Computed values

| compound | space group | functional | density [g/cm³] | energy above competing phases [meV/atom] | cohesive energy [eV/atom] |
|---|---|---|---|---|---|
| NiCo2Zr2YSb3 | Imm2 | r2SCAN meta-GGA | 7.73 | 29 | 4.95 |